Calculated properties

When the V_Te defect in Mg3Te2Se (No. 9) (4a (0.39, 0.25, 0.64)) is calculated with HSE06 hybrid DFT, the charge-state transition level (2+/0) referenced to the VBM is 1.74 eV, the charge-state transition level (2+/0) under the CBM is 1.47 eV, the charge-state transition level (0/-) referenced to the VBM is 2.97 eV and the charge-state transition level (0/-) under the CBM is 0.23 eV.
When the Cs2KRhC6N6(10-1) surface (No. 14) (N-terminated, with CN and CN beneath) is calculated with r2SCAN meta-GGA, the occupied surface-state level above the bulk VBM is 0.52 eV and the isotropic surface stress f (tensile positive) is -0.2 N/m.
We ran r2SCAN meta-GGA on the Al4CuPd3(11-20) surface (No. 146) (Al-terminated, with PdAl beneath) and found that its work function Φ is 4.65 eV.
We ran r2SCAN+rVV10 on the (001) surface of BaIrSi (P4/nmm) (ending in Ba over Si) and found that its cleavage energy E_cl is 39.7 meV/Å² and its isotropic surface stress f (tensile positive) is 0.0 N/m.
We ran r2SCAN+rVV10 with HSE06 band edges on the Al_In defect in AlIn3Sb4 (No. 121) (Wyckoff position 4d (0, 0.5, 0.25), growth conditions most favorable for the defect) and found that its ΔE_f(q = 0) with the Fermi energy at the VBM is 0.05 eV.
We ran r2SCAN with HSE06 band edges on Tb3WO6(BO3) (P63) (remark: only lower bounds) and found that its n-type doping limit (E_CBM − E_F) is 0.11 eV.
When the NaNpO5C(110) surface (No. 31) (Na-terminated, with O beneath) is calculated with r2SCAN meta-GGA, the outward displacement of the outermost Na atoms relative to the slab centre is -2.46 Å.
We ran r2SCAN with HSE06 band edges on the Tb_Ca defect in scheelite-type MoCaO4 (No. 88) (in the growth regime where the defect forms most readily) (remark: further charges may be stable) and found that its formation energy with the Fermi level at midgap is -1.28 eV.
We ran r2SCAN meta-GGA on the Cs2H2SiP4O14(001) surface (No. 2) (O-terminated, with Cs beneath) and found that its surface energy γ is 0.21 J m⁻².
When the Ta3BiO9(10-1) surface (No. 11) (Bi-terminated, with 2 O beneath) is calculated with r2SCAN meta-GGA, the surface energy γ is 0.82 J m⁻².
When the C_O-Cu_i associate in m-HfO2 is calculated with HSE06 hybrid DFT (remark: the host may rearrange around C_O–Cu_i(+4); a level of C_O–Cu_i may be missing), the net spin moment at charge +4 is 1 Bohr magnetons.
We ran HSE06 hybrid DFT on the (001) facet of antipovite (Cu5O10P2) (terminated by 2 O, with Cu beneath, from the bulk band edges) and found that its VBM depth below vacuum is 8.00 eV.
When the Cu_Fe + Fe_Cu antisite pair in FeCuCa2O3S (No. 129) (charge: 0) is calculated with r2SCAN meta-GGA, the defect formation energy E_form of a closely spaced antisite pair is 2.08 eV.
We ran HSE06 hybrid DFT on the ScSbTe3(001) surface (No. 62) (Te-terminated, with Sb beneath, from the bulk band edges) and found that its conduction band minimum below the vacuum level is 4.09 eV.
We ran HSE06 hybrid DFT on a random alloy of Cu2CdSnSeS3 (I-42m) and found that its bandgap calculated with spin–orbit coupling (SOC) is 0.95 eV and its computed bowing constant of the band gap is 0.02 eV.
When the IrCaGe3(001) surface (No. 107) (terminated by a half layer of Ge, with 2 Ge beneath) is calculated with r2SCAN meta-GGA, the work function Φ is 4.74 eV.
We ran r2SCAN with HSE06 band edges on interstitial Lu in Lu2SiO5 (P21/c) and found that its unpaired electron number in the q = +3 state is 0.00, its unpaired electron number in the q = +2 state is 1, its unpaired electron number in the q = +1 state is 0.00 and its unpaired electron number in the q = 0 state is 1.
We ran HSE06 hybrid DFT on the C_Al-C_Al associate in α-Al2O3 (No. 167) (remark: C_Al–C_Al(-6) may not be converged; the host may rearrange around C_Al(-3)) and found that its E_b (energy released on pairing) for Fermi level at the conduction band minimum is 3.03 eV.
We ran HSE06 hybrid DFT on the In2CuAgTe2Se2(11-1) surface (No. 5) (Se-terminated, with In beneath, from the bulk band edges) and found that its conduction band minimum below the vacuum level is 4.81 eV.
When the beta-Al2Ca3N4(100) surface (terminated by a half layer of Ca, with CaN beneath, from the bulk band edges) is calculated with r2SCAN meta-GGA, the conduction band minimum below the vacuum level is -0.81 eV.
We ran DD-RSH-CAM on the Li_Zn defect in ZnBa2Si2O7 (No. 15) (remark: further charges may be stable) and found that its charge-state transition level (0/-) referenced to the VBM is 2.52 eV and its charge-state transition level (0/-) under the CBM is 5.56 eV.
We ran r2SCAN with HSE06 band edges on interstitial Se in HgBeSe2 (I-42d) and found that its ZPL energy for electron capture by the +1 charge state is 1.20 eV, its d_FC (electron capture, initial charge state +1) is 0.48 eV, its average vibrational quantum for electron capture by a centre of charge +1 is 24 meV, its classical energy barrier to non-radiative electron capture by the defect in charge state +1 is 0.27 eV, its emission peak energy for radiative electron capture in charge state +1 is 0.72 eV and its emission linewidth at 300 K for electron capture by the +1 charge state is 0.38 eV.
When the Pd4La3Ge4(010) surface (No. 71) (Pd4La3Ge4-terminated, with Pd4La3Ge4 beneath) is calculated with r2SCAN meta-GGA, the surface energy γ is 1.26 J m⁻².
We ran r2SCAN meta-GGA on the CuTbS2(001) surface (No. 14) (terminated by a half layer of S, with Cu beneath) (remark: 4f levels left out) and found that its isotropic surface stress f (tensile positive) is -0.6 N/m.